First-principles data

revPBE+D3 predicts that ZrCl<sub>3</sub> (space group P6<sub>3</sub>/mcm) has a spin magnetic moment of Zr of 0.00 μB.